According to r²SCAN+rVV10, a ferroelectric Pca2_1 Hf$_{0.5}$Zr$_{0.5}$O$_{2}$(111) film sandwiched between Ru(0001) electrodes under short-circuit conditions (6 cation planes thick, ordered alloy, hcp Ru strained to fit the film, abrupt single-domain model, polarization counted from cubic fluorite, with Y in place of all the outermost cations and 1/2 O removed for each outermost cation at its top interface, polarized toward the top interface) (remark: not checked against measurements) has a P$_{⊥}$(mid-film)/P$_{⊥}$(bulk) of 112 %.
At the r²SCAN+rVV10 level, a KNbO$_{3}$(001) thin-film capacitor (polar tetragonal P4mm phase) with Ni-terminated NiAl(001) electrodes at zero bias (short circuit) (17 cation planes with NbO$_{2}$ outermost, NiAl (structure type CsCl) strained to the film's in-plane cell, sharp-interface monodomain model) (remark: not checked against measurements; carriers spilled into the film in r2SCAN+rVV10, so barriers and fields reflect a pinned band edge, not the interface) shows a P$_{⊥}$(mid-film)/P$_{⊥}$(bulk) of 81 %.
At the r²SCAN+rVV10 level, a shorted capacitor of wurtzite Ga0.67Sc0.33N (0001) between Al(111) electrodes (8 cation planes thick, ordered alloy with zigzag chains of the rarer cation, fcc Al strained to fit the film, single domain) (remark: not checked against measurements; an electrode reconstructed; an interface reacted) shows a P$_{⊥}$(mid-film)/P$_{⊥}$(bulk) of 102 %.
According to r²SCAN+rVV10, a shorted FeCAP made of (001)-oriented Pca21 ZrO$_{2}$ and (111)-oriented, vanadium-terminated VN electrodes (8 cation layers thick, VN (NaCl structure) strained to the film's in-plane lattice, single-domain state, abrupt interfaces, polarization zero at cubic fluorite) (remark: not checked against measurements; the electrode is strained by up to 5.0%) has a P$_{⊥}$(mid-film)/P$_{⊥}$(bulk) of 107 %.